DFT results

Compound & Space group & Theory & Result \\
\hline
tetragonal Co2CeSi2 & I4/mmm, tetragonal & r²SCAN & colour CIELAB (L*) 75; colour CIELAB (a*) 1; colour CIELAB (b*) 12; colour CIELAB (C*) 12 \\
tetragonal PaCs2TeI5 & I4mm, tetragonal & r2SCAN+rVV10 & energy above hull 48 meV/atom; cohesive energy 3.41 eV/atom; density 5.15 g/cm³; formation energy with spin-orbit coupling -1.389 eV/atom \\
tetragonal Ni4Sc3B4C3 & I4/mmm, tetragonal & r²SCAN & interband ε2 (0.5 eV) 35; interband ε2 (0.75 eV) 52; interband ε2 (1 eV) 29; interband ε2 (1.25 eV) 23; interband ε2 (1.5 eV) 19; interband ε2 (2 eV) 19 \\
Mg2Pt9Ge & P4/mmm & r²SCAN & resistivity times mean free path along worst axis 15.0 ×10⁻¹⁶ Ω m² \\
BaAg2GeTe3S & P1 & r2SCAN+rVV10 & volume 29.8 Å³/atom \\
trigonal LaAgS2O8 & P-3m1, trigonal & HSE & computed band gap 5.61 eV \\
monoclinic NbOI2Br & C2, monoclinic & r2SCAN+rVV10 & hole mass (along b) 0.90 m_e; hole mass (at 12° from the normal to the ab plane) 3.1 m_e; hole mass (at 12° from a) 24 m_e \\
trigonal Cu2LaBaSi2 & P-3m1, trigonal & r²SCAN & volume 23.4 Å³/atom \\
triclinic C16H15ClN2OS & P-1, triclinic & r2SCAN+rVV10 & field gradient Vzz (O) -15.4 ×10²¹ V/m²; field gradient's asymmetry (O) 0.07; quadrupole coupling size (O) 9.52 MHz; highest NQR line (O) 2.85 MHz; field gradient Vzz (S) 20.4 ×10²¹ V/m²; field gradient's asymmetry (S) 0.76 \\
tetragonal PtRhRu & I4mm, tetragonal & r²SCAN & states at the Fermi level 0.86 per eV per atom \\
monoclinic Ag6Mg5Y & P2/m, monoclinic & r²SCAN & unscreened plasma energy of free electrons 5.10 eV; least unscreened plasma energy over polarisations 4.24 eV; lowest plasmon 8.78 eV; plasmonic quality −ε1/ε2 at 633 nm 1.1; sunlight absorbed by an opaque piece 22 %; daylight through a 10 nm film 27 % \\
monoclinic Sn2Zn4La3 & C2/m, monoclinic & r²SCAN & states at Fermi level with spin-orbit coupling 0.45 per eV per atom \\